r²SCAN+rVV10 predicts that an unsupported (110) nanosheet comprising 8 cationic layers of orthorhombic Pca21-HfO₂ (peroxide-type oxygen adsorption on both sides, 1 O per side per 36 Å² cell, polar c-axis) (remark: not checked against measurements) has a mean cation–O bond length for 3-coordinate O on the higher-vacuum-level side of 2.10 Å, a mean Bader charge q_B of oxygen with 3 cation neighbours at the face where the vacuum level is higher of -1.30 e, a mean bond length of peroxide O bound to 1 cation (at the face with the higher vacuum level) of 2.00 Å and a mean Bader charge of peroxide O bound to 1 cation (at the face with the higher vacuum level) of -0.63 e.